Calculated properties

Q: What does DFT-r2SCAN give for a (110)-oriented surface of Al<sub>3</sub>O<sub>3</sub>N in #62 (outermost layer a half-occupied layer of Al, subsurface Al<sub>2</sub>O<sub>3</sub>N and Al)?
A: The surface energy γ is 1.61 J m⁻².